Computed values

| Formula | Space group | System | Theory | Remark | Result |
|---|---|---|---|---|---|
| PtS | P42/mmc | -0.5% uniaxial strain along [100] | BEEF-vdW | without LO-TO splitting | ω$_{max}$(Γ) 439 cm⁻¹ |
| rhombohedral Ag$_{3}$Rb$_{3}$Sb$_{2}$ | R$\bar{3}$m | - | r2SCAN+D3(BJ) | - | heat of formation -0.4 eV/atom |